Computed values

At the HISS level, interstitial O near the interfaces of Hf0.5Zr0.5O2 on an interfacial SiO2 layer on Si(001) (0.1 Å into the Si from interface 4, the lower (001) face of Si against SiO2, bonded to 2 Si at charge 0, bonded to 2 Si at charge -2, Fermi level at the VBM of Si, against O2 molecules) (remark: one site in one model; the defect moves or rebonds away from this site; not checked against measurements) shows an E_f (q = 0) of -4.51 eV. At the HISS level, a Si vacancy near the interface of nitrided SiO2 on the polar faces of 4H-SiC (3.8 Å into the 4H-SiC from interface 2, the C face, (000-1), of 4H-SiC against nitrided SiO2, at a site bonded to 4 C, Fermi level at the VBM of 4H-SiC, against Si) (remark: one site in one model; the defect moves or rebonds away from this site; not checked against measurements) shows an E_f (q = 0) of 7.98 eV. At the optB88-vdW//rev-vdW-DF2 level, SiH2Cl on NiSi(111) with mixed Ni/Si termination and a dmap precoverage of 1.9 per nm² (1.54 nm² cell, dmap: 1-dimethylamino-2-propoxide) (remark: the same calculation in rev-vdW-DF2 missed its lab check on clean surfaces; the layer has a lower arrangement that the search missed) shows a reaction energy to form it from the gases SiH4, HCl and H2 of -1.81 eV. At the r2SCAN+rVV10//rev-vdW-DF2 level, oxygen atom on rhodium (111) at a Me-amd precoverage of 2.5 per nm² (1.57 nm² cell, Me-amd: N,N'-dimethylacetamidinate) (remark: the same calculation in rev-vdW-DF2 missed its lab check on clean surfaces; the slab's lower magnetic state isn't used) shows an E_f (vs. H2O(g), H2(g)) of 0.12 eV. According to HSE06 (relaxed in HSE06), Cl interstitial in amorphous In-Ga-Zn-O (In:Ga:Zn = 1:1:4) (at a site where it rests at charge -1 as a chloride ion, with Cl bonded to Zn at 2.43 Å, In at 2.57 Å, Zn at 2.77 Å, Fermi level at the conduction band minimum, against ½Cl2) (remark: a learned potential made the glass; not checked against measurements; one site in one model; includes a lasting rearrangement of the glass) has an E_f (q = -1) of -1.48 eV. According to hybrid DFT (HSE06), N_O near the interface of the SiO2-capped polar faces of GaN (2.6 Å into the amorphous SiO2 from interface 2, the N face, (000-1), of GaN against SiO2, at a site bonded to 2 Si, Fermi level at the VBM of GaN, against N2 molecules and O2 molecules) (remark: one site in one model; not checked against measurements) has an E_f (q = +1) of 3.76 eV, an E_f (q = 0) of 5.03 eV and an E_f (q = -1) of 7.17 eV. At the HISS level, a W vacancy near the interface of amorphous HfO2 on monolayer WSe2 (3.2 Å into the monolayer WSe2 from interface 2, at a site bonded to 6 Se, Fermi level at the VBM of monolayer WSe2, against bcc W) (remark: one site in one model; a hybrid's energy for a metal is a doubtful reference; not checked against measurements) shows an E_f (q = +1) of 5.93 eV and an E_f (q = 0) of 5.84 eV. According to optB88-vdW//rev-vdW-DF2, an adsorbed Ta atom on the Si-terminated TaSi2(10-12) surface precovered with 3.9 Cl atoms/nm² (1.53 nm² cell) (remark: the same calculation in rev-vdW-DF2 missed its lab check on clean surfaces; an adsorbed state may be short-lived) has a formation energy, Ta(s) reference of 1.05 eV and an adsorption energy difference from the bare surface (positive if weaker) of 0.09 eV. At the RPBE//rev-vdW-DF2 level, C2H5 on I-precovered Ru(0001) (4.9 I/nm²) (1.02 nm² cell) (remark: the same calculation in rev-vdW-DF2 missed its lab check on clean surfaces) shows an E_f (vs. CH4(g), H2(g)) of 2.50 eV and an adsorption energy difference from the bare surface (positive if weaker) of 0.86 eV. According to DFT (r2SCAN), Al substituting for Ga near the a-Al2O3/a-InGaZnO4 interface (4.0 Å into the amorphous InGaZnO4 from interface 1, at a site bonded to 4 O, Fermi level at the VBM of amorphous InGaZnO4, against fcc Al and α-Ga) (remark: one site in one model; not checked against measurements) has an E_f (q = 0) of -2.83 eV. At the RPBE//rev-vdW-DF2 level, Al(CH3)2 adsorbed on Al/Co-terminated CoAl(110) precovered with 3.3 CH2CHCH2 per nm² (0.91 nm² cell) (remark: the same calculation in rev-vdW-DF2 missed its lab check on clean surfaces) shows a ΔEf (vs. Al(s), CH4(g), H2(g)) of 0.98 eV. At the RPBE//rev-vdW-DF2 level, HCO adsorbed on Si-terminated Mo3Si(110) precovered with 17.7 Si per nm² (1.35 nm² cell) (remark: the same calculation in rev-vdW-DF2 missed its lab check on clean surfaces; the surface itself rearranges; the search may have missed a lower arrangement of the layer) shows a reaction energy to form it from the gases CH4, H2O and H2 of 1.84 eV and an adsorption energy difference from the bare surface (positive if weaker) of -0.34 eV.